Calculated properties

magnesium boron nitride (Mg$_{3}$BN$_{3}$) in P6$_{3}$/m, #176, (0001) surface, film thickness 6.7 Å by HSE06 → computed electronic band gap 3.07 eV
NiRb$_{2}$Br$_{5}$(100) surface in I4mm, #107, film thickness 11.1 Å by PBEsol+DMFT → computed electronic band gap 0.33 eV